## an O vacancy near the interface of SiO2 on the polar faces of GaN, 1.8 Å into the amorphous SiO2 from interface 2, the N face, (000-1), of GaN against SiO2, total charge +1, reaction: H in the O vacancy → the vacancy + H on a nearby anion
HISS + transition-state theory with a kT/h prefactor results
remark: one path at one site in one model; not checked against measurements
common logarithm of the forward rate coefficient in s⁻¹, with zero-point correction, at 125 °C: -6.0
common logarithm of the forward rate coefficient in s⁻¹, with zero-point correction, at 400 °C: 2.0
log10(k_rev/s⁻¹) with zero-point energy correction at 125 °C: 1.3
log10(k_rev/s⁻¹) with zero-point energy correction at 400 °C: 6.3

## O-vacancy defect near the interface between GeO2 and Ge(001), 1.9 Å into the amorphous GeO2 from interface 1, total charge 0, reaction: Ge-Ge + HF → Ge-F + H-Ge
HISS + transition-state theory with a kT/h prefactor results
remark: one path at one site in one model; not checked against measurements
common logarithm of the forward rate coefficient in s⁻¹, with zero-point correction, at 125 °C: -10.8
common logarithm of the forward rate coefficient in s⁻¹, with zero-point correction, at 400 °C: -0.9

## regular silicon–oxygen bond near the interface of SiO2 on Si0.75Ge0.25(001) strained to silicon, 0.6 Å into the Si0.75Ge0.25 from interface 1, total charge 0, reaction: Si-O + NH3 → Si-NH2 + H-O
HISS + transition-state theory with a kT/h prefactor results
remark: one path at one site in one model; the bonds that change differ from those named; not checked against measurements
common logarithm of the forward rate coefficient in s⁻¹, with zero-point correction, at 125 °C: -8.3
common logarithm of the forward rate coefficient in s⁻¹, with zero-point correction, at 400 °C: 0.6
log10(k_rev/s⁻¹) with zero-point energy correction at 125 °C: 10.6
log10(k_rev/s⁻¹) with zero-point energy correction at 400 °C: 11.8

## ordinary near-interfacial Si-Si bond in atomistic model 3 of SiO2 on a Si(001) substrate, 1.6 Å into the Si from interface 1, total charge 0, reaction: Si-Si + H2S → Si-SH + H-Si
HISS + transition-state theory with a kT/h prefactor results
remark: one path at one site in one model; an end point may not be fully relaxed; more than one step, with one saddle converged; not checked against measurements
common logarithm of the forward rate coefficient in s⁻¹, with zero-point correction, at 125 °C: -15.2
common logarithm of the forward rate coefficient in s⁻¹, with zero-point correction, at 400 °C: -3.5

## O vacancy near the interface of La-doped HfO2/SiO2 on Si(001), 4.8 Å into the amorphous HfO2 from interface 2, the first interface of SiO2 with HfO2, total charge 0, reaction: the O vacancy + H2 → 2 H on its cations
HSE06 + transition-state theory with a kT/h prefactor results
remark: one path at one site in one model; the reactants have a lower arrangement; not checked against measurements
common logarithm of the forward rate coefficient in s⁻¹, with zero-point correction, at 125 °C: 10.0
common logarithm of the forward rate coefficient in s⁻¹, with zero-point correction, at 400 °C: 11.4

## 2Ga+1Al-backed N dangling-bond trap near Si3N4 on polar-face Al0.25Ga0.75N, 0.9 Å into the Al0.25Ga0.75N from interface 2, the N face, (000-1), of Al0.25Ga0.75N against Si3N4, total charge 0, reaction: N-H + H′2 → N-H′ + HH′
r2SCAN+rVV10 + transition-state theory with a kT/h prefactor results
remark: one path at one site in one model; not checked against measurements
common logarithm of the forward rate coefficient in s⁻¹, with zero-point correction, at 125 °C: -12.5
common logarithm of the forward rate coefficient in s⁻¹, with zero-point correction, at 400 °C: -1.9
log10(k_rev/s⁻¹) with zero-point energy correction at 125 °C: -12.5
log10(k_rev/s⁻¹) with zero-point energy correction at 400 °C: -1.9

## a C dangling bond (backed by three Si) near the interface of Al2O3 on 4H-SiC(0001), 0.9 Å into the 4H-SiC from interface 2, the C face, (000-1), of 4H-SiC against Al2O3, total charge 0, reaction: C-H + H′2 → C-H′ + HH′
r2SCAN + transition-state theory with a kT/h prefactor results
remark: one path at one site in one model; the same calculation in HSE06 missed its lab check
common logarithm of the forward rate coefficient in s⁻¹, with zero-point correction, at 125 °C: -4.6
common logarithm of the forward rate coefficient in s⁻¹, with zero-point correction, at 400 °C: 2.8
log10(k_rev/s⁻¹) with zero-point energy correction at 125 °C: -4.5
log10(k_rev/s⁻¹) with zero-point energy correction at 400 °C: 2.8

## O vacancy near the Al2O3/In-terminated InP(001) interface, 0.1 Å into the amorphous Al2O3 from interface 1, the upper cation-terminated (001) face of InP against Al2O3, total charge +2, reaction: H in the O vacancy + H on a nearby anion → the vacancy + H2
HISS + transition-state theory with a kT/h prefactor results
remark: one path at one site in one model; the reactants have a lower arrangement; not checked against measurements
common logarithm of the forward rate coefficient in s⁻¹, with zero-point correction, at 125 °C: -17.8
common logarithm of the forward rate coefficient in s⁻¹, with zero-point correction, at 400 °C: -5.0